Calculated properties

At the r2SCAN level, In4Pt3RhSr2 (P-4m2) shows a heat of formation of -0.75 eV per atom.
According to r2SCAN+U, As2O8SrV (C2/m) has a C11 of 98.2 GPa, a C12 of 48.9 GPa, a C13 of 26.4 GPa, a C22 of 200 GPa, a C23 of 49.1 GPa and a C33 of 104 GPa.
According to r2SCAN+rVV10, MoS2Se2Ta (P-6m2) has a size of the S NMR quadrupolar coupling CQ of 5.33 MHz and a frequency of the uppermost S NQR line of 2.67 MHz.
At the r2SCAN level, C2Hf4PSi (P-6m2) shows a maximum ρλ over the transport axes of 45.8 ×10⁻¹⁶ Ω m².
According to r2SCAN, CrO8RbSe2 (P-3) has a largest sphere-integrated spin magnetic moment of 2.41 Bohr magnetons.
At the r2SCAN level, Ca2Cu4GaGe3 (P-4m2) shows a heat of formation of -0.39 eV per atom.
At the r2SCAN+rVV10 level, Au2PRbS4 (I222) shows an average electron effective mass of 0.61 m_0.
At the r2SCAN level, Al3HfNi4 (R-3m) (remark: metallic, and in good metals electrons carry most of the heat) shows a bulk-to-shear modulus ratio of 2.89, a compressional wave velocity of 5.60 km/s, a transverse speed of sound of 2.72 km/s, an average elastic wave velocity vm of 3.06 km/s, a T_Debye of 389 K and a minimum lattice thermal conductivity κ_min of 1.1 W/(m·K).